First-principles data

Within HSE06 hybrid DFT, Al on Ta's site in a stack of amorphous SiO2 between TaN(001) electrodes with 4.0 more O per nm² (2.1 Å from the electrode's outer plane at interface 1, at a site bonded to 5 N + 1 O, 8.0×10¹³ per cm²) (remark: one site in one model; the defect moves or rebonds away from this site; includes another atom's leaving its site) is found to have a Q_Bader(Al) of 2.56 e.